Q: What does MGGAC give for V5B2P in I4/mcm?
A: The average DOS within approximately ±0.4 eV of the Fermi level is 0.328 states/eV per atom.

Task: estimate the r2SCAN+rVV10 result for a barium-on-lutetium substitution in LiLuC$_{2}$O$_{6}$ in R-3 (1 of 4 replaced).
Answer: net spin magnetization integrated over the cell 1 μ_B and largest on-site spin moment 0.043 μ_B

Task: estimate the DFT (PBEsol) result for Mg$_{2}$PdSn$_{2}$ in I4$_{1}$/amd.
Answer: average DOS within approximately ±0.2 eV of the Fermi level 0.248 states/eV per atom, modulus of rigidity (Hill average) 29.08 GPa, isotropic Young's modulus in the Voigt–Reuss–Hill (VRH) scheme 76.64 GPa, elastic stiffness coefficient c$_{11}$ 112.2 GPa, elastic stiffness coefficient c$_{12}$ 43.38 GPa and elastic stiffness coefficient c$_{13}$ 60.45 GPa

Q: What does r2SCAN meta-GGA give for neutral arsenic on the antimony site in In$_{3}$As$_{2}$Sb in P6$_{3}$mc (vs. pure elements, 36 atoms/cell)?
A: The defect formation enthalpy ΔH$_{f}$ is -0.4 eV.

Task: estimate the HSE06 hybrid DFT result for S substituting for Cl in Cs4HClBr2 in P2/m (1 in 4).
Answer: substitutional energy 3.3 eV

Task: estimate the DFT (PBEsol) result for the (100) surface of CoPd5 in Cmmm (5.7 Å film).
Answer: net magnetic moment μ 0.6 μ_B/atom

Task: estimate the DFT (PBEsol) result for the SrCu$_{3}$(11-20) surface in R-3m (6.2 Å thick).
Answer: γ$_{surf}$ 1.1 J m⁻²

Task: estimate the r2SCAN meta-GGA result for the hcp Ru(10-11) surface (10.2 Å thick).
Answer: average DOS within approximately ±0.2 eV of the Fermi level 1.021 states/eV per atom

Task: estimate the HSE06 hybrid DFT result for Ag2SnS2Se in Cmc21.
Answer: formation energy -0.3 eV atom⁻¹

Q: What does HSE06 hybrid DFT give for the FeCoNi$_{2}$(11-20) surface in P-3m1 (7.4 Å thick) (remark: doubtful: the run may have ended in a false, metastable or unconverged electronic or spin state)?
A: The work function φ is 4.3 eV.

Task: estimate the DFT (PBEsol) result for the ordered Ta$_{0.5}$Nb$_{0.5}$Se$_{4}$(100) surface in P422 (17.6 Å thick).
Answer: work function φ 5.3 eV

Q: What does r2SCAN meta-GGA give for an iridium-on-manganese substitution in MnAl in Pm-3m (1 of 16 replaced)?
A: The average DOS within approximately ±0.4 eV of the Fermi level is 0.597 states/eV per atom, the spin polarization ratio near the Fermi energy is -19.32 %, the net spin magnetization integrated over the cell is 42.95 μ_B and the largest on-site spin moment is 3.016 μ_B.

Task: estimate the HSE06 hybrid DFT result for the YFe$_{4}$Sn$_{6}$(001) surface in I-42m (14.1 Å thick) (remark: doubtful: it includes the strain energy of another functional's geometry).
Answer: γ$_{surf}$ 0.7 J m⁻²

Task: estimate the HSE06 hybrid DFT result for the AlSiP$_{3}$(100) surface in Pnma (5.9 Å thick) (remark: doubtful: the cells may differ in a second way, such as a distortion that only some of them made, so their differences needn't come from the stated change).
Answer: calculated bandgap 1.8 eV

Q: What does DFT (PBEsol) give for LaYFe$_{2}$CGe$_{2}$ in Cm?
A: The min. internuclear distance is 1.769 Å.

Task: estimate the rMS-RPBEl result for a neutral nitrogen vacancy (next to 2 Al and 2 Sc) in ordered Sc$_{0.625}$Al$_{0.375}$N in P-4 (simulation box of 32 atoms).
Answer: calculated width of the largest electronic gap close to E$_{F}$ 1.022 eV and calculated gap between the highest occupied and lowest unoccupied levels 0.162 eV

Task: estimate the DFT-LDA result for the alpha-Ga$_{2}$O$_{3}$(0001) surface (4.5 Å thick).
Answer: ionisation energy 6.5 eV

Q: What does DFT (PBEsol) give for Ca$_{5}$Mg$_{4}$Y in P4/mmm?
A: The volume per atom is 31 Å³/atom.

Q: What does HISS give for the Pt$_{2}$Ni$_{2}$Cu$_{5}$Al(100) surface in C2 (6.3 Å thick) (remark: doubtful: it includes the strain energy of another functional's geometry)?
A: The γ$_{surf}$ is 1.6 J m⁻².

Q: What does DFT (PBEsol) give for a lead-on-tin substitution in BaAu$_{2}$Sn in P6$_{3}$/mmc (1 of 8 replaced)?
A: The substitutional energy is 0.5 eV.

Task: estimate the DFT (PBEsol) result for a zinc-on-indium substitution in InSnSb in P3m1 (1 of 9 replaced) (remark: doubtful).
Answer: substitutional energy 0.4 eV

Q: What does DFT (PBEsol) give for Na6Np2O7N in Cmmm (close pair)?
A: The minimum N–N separation is 2.596 Å.

Q: What does r2SCAN meta-GGA give for La2NiS in Cmcm?
A: The average DOS within approximately ±0.4 eV of the Fermi level is 0.748 states/eV per atom.

Q: What does r2SCAN meta-GGA give for Zr2HfMoC4 in P2/m?
A: The calculated bandgap is 0.0 eV.